formula, symmetry, method, electronic density of states near the Fermi level (within about 0.2 eV) [states/eV per atom], spin polarisation near the Fermi level [%], highest spin moment of any atom [μB]
ReSeTe, "P-6m2, #187", DFT (PBE), 0.849, 16.27, 0.567